DFT results

Within LDA, an Al dopant on an In site (site 3 of 4) in In4GaAs2Sb3 [Cm, #8] (site fraction 1/12) (remark: doubtful: it includes the strain energy of another functional's geometry) is found to have a substitution energy of -0.27 eV. A P dopant on a S site in KPt2S3 [R-3m, #166] (site fraction 1/12) was studied in r²SCAN, where its substitution energy equals 0.99 eV.